First-principles data

## Sc4AuSnO in Cmcm
DFT (r2SCAN) results
resistivity–mean free path product along the worst axis: 58.5 ×10⁻¹⁶ Ω m²